Calculated properties

monoclinic TaNb$_{2}$P$_{3}$ (C2) | PBE (remark: doubtful: it includes the strain energy of another functional's geometry) | ΔE relative to the Cc configuration -0.273 meV per atom
monoclinic ScInAlN$_{3}$ (Cm), Cm order with 57% unlike pairs | PET-MAD-S 1.6+D3(BJ) (machine-learned potential) | ΔE relative to the Cc configuration 2.056 meV per atom
orthorhombic TiMoN$_{2}$ (Pmma) | r2SCAN (remark: doubtful: it includes the strain energy of another functional's geometry) | ΔE relative to the Cc configuration 4.381 meV per atom